Calculations on Mn2Pd9Cd [P4/mmm, No. 123] with r²SCAN yield a bulk modulus of 159 GPa.